Calculated properties

Rb2ClI (space group P4/mmm) was studied in PET-OMat-S+D3(BJ) (machine-learned potential), where its average volume per atom equals 36.1 Å³ per atom.

orthorhombic hafnium dioxide (HfO$_{2}$) (space group Pbca) was studied in MS2 (remark: doubtful: it includes the strain energy of another functional's geometry), where its formation energy equals -3.72 eV per atom. As measured, HfO2 (phase not stated) has a formation enthalpy of -3.955 eV/atom (298.15 K, combustion calorimetry).

Mg4SnSiO8 (space group F-43m) was studied in MACE-MPA-0 (machine-learned potential), where its incompressibility equals 158 GPa.

A (100)-oriented surface of orthorhombic Ga$_{3}$PSb$_{2}$ (space group Imm2) (6.2 Å thin film) was studied in r²SCAN, where its valence band maximum below the vacuum level equals 5.06 eV.

FeB-type LaSi (space group Pnma) was studied in r2SCAN+SOC, where its DOS within ~0.4 eV of E$_{F}$ equals 0.762 states/eV per atom.

A neutral tellurium vacancy (VTe) in moncheite (platinum ditelluride) (cell size N$_{atoms}$ = 27) was studied in PBEsol (remark: doubtful), where its DOS within ~0.4 eV of E$_{F}$ equals 0.420 states/eV per atom.

Within r2SCAN+D3(BJ)-ATM, tetragonal LaIrP (space group I4$_{1}$md) is found to have a DOS within ~0.2 eV of E$_{F}$ of 0.584 states/eV per atom.

A (11$\bar{2}$0)-oriented surface of wurtzite indium monoantimonide (7.0 Å thin film) was studied in HSE06, where its valence band maximum below the vacuum level equals 5.28 eV. In the lab, InSb (F-43m) shows an ionisation energy of 4.8 eV (photoemission threshold).